Compound  System  Theory  Remark  Result
atomic Si adsorbed on Si-terminated Mo3Si(110) precovered with 8.9 Si per nm²  simulation cell of 1.35 nm² in the surface plane  optB88-vdW//rev-vdW-DF2  the same calculation in rev-vdW-DF2 missed its lab check on clean surfaces  ΔEf [SiH4(g)/H2(g) reference] -0.09 eV; shift in adsorption energy vs. the clean surface (positive if weaker) 0.29 eV
interstitial Zn near the interface of a-SiO2 on a-InGaZnO4 (interface model 2)  0.7 Å into the amorphous SiO2 from interface 1, bonded to 4 O at charge +2, bonded to 4 O at charge 0, Fermi level at the VBM of amorphous InGaZnO4, against hcp Zn  HISS  one site in one model; includes a wider rearrangement of the stack; a hybrid's energy for a metal is a doubtful reference; not checked against measurements  E^f (q = 0) -0.01 eV
O-vacancy defect close to the Al2O3-on-InAs(001) interface (InAs termination: In)  3.2 Å into the amorphous Al2O3 from interface 2, the lower cation-terminated (001) face of InAs against Al2O3, at a site bonded to 3 Al, Fermi level at the VBM of InAs, against O2 molecules  hybrid DFT (HSE06)  one site in one model; not checked against measurements  E^f (q = +1) 5.36 eV
interstitial H near the interface of HfO2 on Ge(001)  2.3 Å into the Ge from interface 2, the lower (001) face of Ge against HfO2, bonded to 2 Ge at charge +1, bonded to 1 Ge at charge -1, Fermi level at the VBM of Ge, against H2 molecules  hybrid DFT (HSE06)  one site in one model; its depth differs with its charge; not checked against measurements  E^f (q = -1) 0.62 eV
cyclo[CH(SiI2)CHCHCHCH] adsorbed on a Sc/Si-terminated ScSi(010) slab (axes c < a < b)  -  RPBE//rev-vdW-DF2  the same calculation in rev-vdW-DF2 missed its lab check; some starts fell apart, so it may be short-lived  formation energy referenced to gas-phase HI, SiH4, CH4 and H2 4.22 eV
an Al vacancy near the interface of Si3N4 on the polar faces of Al0.25Ga0.75N  3.9 Å into the Al0.25Ga0.75N from interface 2, the N face, (000-1), of Al0.25Ga0.75N against Si3N4, at a site bonded to 4 N, Fermi level at the VBM of Al0.25Ga0.75N, against fcc Al  hybrid DFT (HSE06)  one site in one model; a hybrid's energy for a metal is a doubtful reference; not checked against measurements  E^f (q = +1) 8.36 eV; E^f (q = 0) 9.43 eV; E^f (q = -1) 11.00 eV
H interstitial in amorphous In-Sn-Zn-O (In:Sn:Zn = 4:1:1)  mean over sites, Fermi level at the conduction band minimum, against ½H2  DFT (r2SCAN)  a learned potential made the glass; not checked against measurements; some of its traps are shallow in r2SCAN, and may ionise in a larger cell  defect formation energy E^f[X^q] for q = -1 1.12 eV
H interstitial near the amorphous La2O3/amorphous SiO2 interface  distance to interface 2 = 1.8 Å, in a-La2O3, CN(O) = 1 at q = +1, CN(La) = 3 at q = -1, EF - E_VBM(a-La2O3) = 0, μ referenced to H2 molecules  DFT (r2SCAN)  one site in one model; the H stays a proton, with its electrons on the stack's own atoms; not converged with the cell's size; not checked against measurements  E^f (q = 0) 1.13 eV
surface-bound Al(2,4-pentanedionate)(CH3) on RuAl (110), Al/Ru-terminated  acac: acetylacetonate  r²SCAN+rVV10//rev-vdW-DF2  the same calculation in rev-vdW-DF2 missed its lab check; the slab's lower magnetic state isn't used  formation energy taking Al(s), CH4(g), H2O(g) and H2(g) as the reference states 2.22 eV
near-interfacial H_i defect in the a-HfO2/single-layer WS2 heterostructure  4.3 Å into the amorphous HfO2 from interface 1, bonded to 1 Hf + 1 O at charge +1, bonded to 2 Hf at charge -1, Fermi level at the VBM of monolayer WS2, against H2 molecules  HSE06+D3(BJ)  one site in one model; its depth differs with its charge; not checked against measurements  E^f (q = -1) 2.91 eV
CHOH adsorbate on Rh(211) precovered with ethylcyclopentadienyl at an areal density of 1.7 nm⁻²  simulation cell of 1.78 nm² in the surface plane  RPBE//rev-vdW-DF2  the same calculation in rev-vdW-DF2 missed its lab check on clean surfaces  formation energy taking CH4(g), H2O(g) and H2(g) as reference states 1.41 eV
O vacancy near the interface of amorphous Al2O3 on monolayer WSe2  interface 2, 2.5 Å into a-Al2O3, site CN = 3 (Al), εF at VBM of ML-WSe2, μ set by the O2 molecule  HISS  one site in one model; not checked against measurements  E^f (q = +1) 6.39 eV; E^f (q = 0) 6.47 eV
Al(dmap)(CH3) adsorbed on Al-terminated θ-CuAl2(001) precovered with 3.3 dmap per nm²  1.83 nm² cell, dmap: 1-dimethylamino-2-propoxide  r²SCAN+rVV10//rev-vdW-DF2  the same calculation in rev-vdW-DF2 missed its lab check on clean surfaces  energy of formation from Al(s), CH4(g), H2O(g), NH3(g) and H2(g) 5.30 eV
interstitial O in the near-interface region of the Al2O3/Al0.25Ga0.75N(0001) system  0.5 Å into the Al0.25Ga0.75N from interface 1, the Ga face, (0001), of Al0.25Ga0.75N against Al2O3, bonded to 1 Al + 3 Ga at charge +2, bonded to 1 Al + 2 Ga at charge -2, Fermi level at the VBM of Al0.25Ga0.75N, against O2 molecules  DFT (r2SCAN)  one site in one model; not checked against measurements  E^f (q = 0) 0.56 eV
N-vacancy defect near the interface between Si2N2O and Si(001)  4.3 Å deep in amorphous Si2N2O measured from interface 1, site bonded to 3 Si atoms, Fermi level at the VBM of Si, N2 molecules as reservoir  HISS  one site in one model; not checked against measurements  E^f (q = +1) 3.38 eV; E^f (q = 0) 3.89 eV; E^f (q = -1) 5.25 eV
near-interface V_Si in the Hf0.5Zr0.5O2/SiO2/Si(001) gate stack  interface 1, upper Si (001) face/SiO2, 7.2 Å on the Si side, 4 Si coordination at the site, EF = EV of Si, vs. Si  hybrid DFT (HSE06)  one site in one model; a nearby site is lower; a lower state of another sort isn't counted; not checked against measurements  E^f (q = +2) 4.08 eV; E^f (q = +1) 3.97 eV; E^f (q = 0) 4.21 eV